Simulation summary

crystal; case; theory; remark; ¹⁷O C_Q [MHz]
glassy InGaZnO4; "O atom (bonded to 1 In and 2 Ga; 3.62 Å from the defect) at interstitial H (charge -1; as a hydroxyl; nearest metals Zn at 2.3 Å, Zn at 2.5 Å, Ga at 2.6 Å, Zn at 2.6 Å and Ga at 2.7 Å)"; LAK on r²SCAN geometries; "such values missed their lab check; a learned potential made the glass; metals trap two of the electrons, and in HSE06 such forms are almost never as stable as charge +1"; 5.57